Simulation summary

* zero-bias MIM junction of FE Hf₀.₅Zr₀.₅O₂(001) (Pca2_1) with Mo(110) on both sides, 8 cation planes thick, ordered alloy, bcc Mo strained to fit the film, abrupt single-domain model, polarization counted from cubic fluorite, polarized from bottom to top, with one added O atom in the top electrode, one per 79 Å², neutral cell: LDA on r2SCAN+rVV10 geometries (remark: not checked against measurements) added-O formation energy with O₂ at 0 K as reference, no corrections -2.66 eV